Calculated properties

r²SCAN predicts that Cd1 O6 Pt3 (space group Cmmm) has a crystal density of 11.23 g/cm³, an energy relative to competing phases of -60 meV per atom and an E_coh of 4.35 eV atom⁻¹.
Quantum ESPRESSO (PBE, equivalent core) gives HO–Si(NH)(O)–CH2–Si–H dimers at +2% strain an O 1s chemical shift of 0.56 eV and a ΔEB(Si 2p) of the left atom of 3.30 eV.
HSE (25% exact exchange, 33% in cubic BN) defect energies in mass action gives beryllium-doped BAs containing 15 mol% BP, with a dopant concentration of 10^18.82 cm⁻³, grown at 900 °C and anion share 0.33 a log₁₀ of the free-hole density nh in cm⁻³ of 18.82, a solid solubility as log10(atoms/cm³) of 18.96 and a dopant supersaturation of -0.0635 eV.
r²SCAN gives Ba1 Ge1 La1 (space group Pnma) a total magnetic moment per atom of 0.3 Bohr magnetons per atom.
r2SCAN+rVV10 gives BaLa2O2F4 (space group I4/mmm) a crystal density of 5.69 g/cm³, an energy relative to competing phases of 18 meV per atom and an E_coh of 6.41 eV atom⁻¹.
HSE06 predicts that S7 W2 Zn1 (space group C2) has a computed smallest direct gap of 2.19 eV.
r²SCAN predicts that Be1 Ga2 O4 (space group Fd-3m) has a crystal density of 5.62 g/cm³ and an E_coh of 5.22 eV atom⁻¹.
r²SCAN gives Cu1 Sb2 Se4 Tl1 (space group R3m) a crystal density of 6.51 g/cm³, an energy relative to competing phases of 40 meV per atom and an E_coh of 2.93 eV atom⁻¹.